Formula; Symmetry; Theory; Remark; Formation energy [eV/atom]; measured
SnO; Pmn21; PBE+D3(BJ); -; -1.28; SnO (romarchite, P4/nmm): formation enthalpy = -280.71 kJ/mol
tetragonal ZrSiO4; No. 115; DFT-PBE; doubtful: it includes the strain energy of another functional's geometry; -2.52; ZrSiO4 (phase not stated): formation enthalpy = -2036 kJ/mol (298 K)
Sr2SnPbO6; Pmm2; PW91; -; -1.91; -
Zr6AlSiC4; P-6m2; optB88-vdW; -; -0.91; -